Task: estimate the rVV10 result for chlorine replacing sulfur in Hf2SSe5Ti (P3m1, no. 156) (1/4 substitution).
Answer: substitution energy 0.00 eV

Task: estimate the optB88-vdW result for antimony replacing iridium in yttrium iridate (Fd-3m, no. 227) (1/8 substitution) (remark: doubtful: it includes the strain energy of another functional's geometry).
Answer: substitution energy -2.07 eV

Task: estimate the DFT (PBEsol) result for Lu substituting for La (site 1 of 3) in La5Ru2Ga (Fmmm) (1 in 20).
Answer: substitution energy -0.13 eV

Task: estimate the MACE-MPA-0 (machine-learned potential) result for sulfur replacing oxygen in CsO3RbSn2 (R-3m, no. 166) (1/12 substitution).
Answer: substitution energy 2.17 eV

Q: What does SevenNet-0 (machine-learned potential) give for Mn substituting for Ir in La2IrGe3 (Fmmm) (1 in 4)?
A: The substitution energy is 1.43 eV.

Q: What does r²SCAN+D3(BJ)-ATM give for chlorine replacing oxygen in ILaNa2O6 (R-3, no. 148) (1/18 substitution) (remark: doubtful: it includes the strain energy of another functional's geometry)?
A: The substitution energy is 1.21 eV.

Q: What does r2SCAN meta-GGA give for arsenic replacing aluminum in zinc aluminate spinel (1/16 substitution)?
A: The substitution energy is 7.50 eV.

Task: estimate the r2SCAN meta-GGA result for platinum replacing germanium in magnesium germanium phosphide (I-42d, no. 122) (1/8 substitution).
Answer: substitution energy 1.29 eV

Q: What does HSE06 hybrid DFT give for Bi substituting for Te (site 1 of 4) in TiMoTe4 (P-3m1) (1 in 24) (remark: doubtful: it includes the strain energy of another functional's geometry)?
A: The substitution energy is 1.70 eV.

Task: estimate the rev-vdW-DF2 result for palladium replacing silicon in 1T-silicon ditelluride (1/9 substitution).
Answer: substitution energy -1.31 eV

Task: estimate the DFT (PBEsol) result for palladium replacing platinum in Bi2Pt3Se2 (I213, no. 199) (1/12 substitution).
Answer: substitution energy -0.25 eV

Q: What does MACE-MPA-0 (machine-learned potential) give for aluminum replacing vanadium (site 2 of 2) in S8SnTaV2 (P2/m, no. 10) (1/4 substitution) (remark: doubtful: it includes the strain energy of another functional's geometry)?
A: The substitution energy is -0.08 eV.